First-principles data

1. dissociation of adsorbed CH3N into adsorbed CH3 and N on Rh(111): rev-vdW-DF2 (remark: not checked against measurements) surface reaction energy ΔE, each adsorbate in its own cell 0.35 eV
2. SiH3SiHSiH3(ads) → SiH3SiH(ads) + SiH3(ads) on RhSi(011) with Si termination, MnP structure type, axes b < a < c: r2SCAN+rVV10//rev-vdW-DF2 (remark: not checked against measurements; an adsorbate has partly split) surface reaction energy ΔE, each adsorbate in its own cell -0.64 eV
3. dissociation of adsorbed CH3CH(CH2)OH into adsorbed CH3C(CH2)OH and H on Co(0001): RPBE//rev-vdW-DF2 (remark: not checked against measurements) surface reaction energy ΔE, each adsorbate in its own cell -0.15 eV
4. reaction Ir(MeCp)(chd)* + O* → Ir(MeCp)* + cyclo[CH(O)CHCH2CH2CHCH]* on Ir(111), chd: 1,3-cyclohexadiene: r2SCAN+rVV10//rev-vdW-DF2 (remark: this method puts whole depositions too far uphill) surface reaction energy ΔE, each adsorbate in its own cell -2.83 eV
5. the reaction CHCHCHCH* + O* → CHCHCHC* + OH* on Mo(110): RPBE//rev-vdW-DF2 (remark: not checked against measurements) surface reaction energy ΔE, each adsorbate in its own cell 0.75 eV
6. OH-terminated amorphous HfO2 (6.7 OH nm⁻²), reaction [C4H9S]* + Ru(tmm)(CO)3 → [C4H9S]Ru(tmm)(CO)2* + CO (Ru(tmm)(CO)3 = tricarbonyl(trimethylenemethane)ruthenium) at a full inhibitor layer of butanethiol (bound by BuSH + OH* → C4H9S* + H2O; 3.3 per nm²), A = 1.19 nm² per cell: ωB97M-V//r2SCAN+rVV10 (remark: not checked against measurements; one patch of a glass that a learned potential made) adsorbed-product state energy with respect to the isolated reactants -0.04 eV, net reaction energy with reactants and products at infinite separation -0.03 eV
7. bare (100)-oriented Si0.5Ge0.5 surface reconstructed into a p(2×2) pattern of tilted dimers, reaction Ge2H6 → GeH2(GeH3)* + H*, A = 1.22 nm² per cell: r2SCAN+rVV10 (remark: not checked against measurements; one random arrangement of the alloy) adsorbed-product state energy with respect to the isolated reactants -2.15 eV
8. clean TiN(100) surface, reaction Si2Cl6 → SiCl3* + SiCl3*, A = 1.16 nm² per cell: optB88-vdW//r2SCAN+rVV10 (remark: not checked against measurements) reaction energy from the separated reactants to the adsorbed products, with the surface annealed -3.15 eV
9. dissociation of adsorbed AlClI into adsorbed AlI and Cl on the Al/Co-terminated CoAl(110) surface: r2SCAN+rVV10//rev-vdW-DF2 (remark: this method puts whole depositions too far uphill; a bond is so stretched that an adsorbate may be little more than its pieces; the slab's lower magnetic state isn't used) surface reaction energy ΔE, each adsorbate in its own cell 0.51 eV
10. reaction of adsorbed Cp with adsorbed atomic O to form adsorbed cyclo[CCHCHCHCH] and adsorbed OH on Ni(111): RPBE//rev-vdW-DF2 (remark: not checked against measurements) surface reaction energy ΔE, each adsorbate in its own cell 0.92 eV
11. silicon (100)-(2×1) with a single bromine on each dimer atom, etch step (*Si)2SiBr2 → the surface without it + SiBr2(g) (SiBr2 leaving; once the site has reacted with 1 HBr), surface area of 1.18 nm² per cell: rev-vdW-DF2//r2SCAN+rVV10 (remark: r2SCAN+rVV10 missed its lab check on desorption; includes the strain of a crowded layer) reaction energy with the separated products as the final state 1.83 eV, energy change on desorption of the gaseous product 0.50 eV
12. Mo(C6H6)(NH3)* → Mo(NH3)* + C6H6* on the Mo/N-terminated β-Mo2N(001) surface: rev-vdW-DF2 (remark: this method puts whole depositions too far uphill; close to its periodic image, so may depend on the cell's size) surface reaction energy ΔE, each adsorbate in its own cell -0.38 eV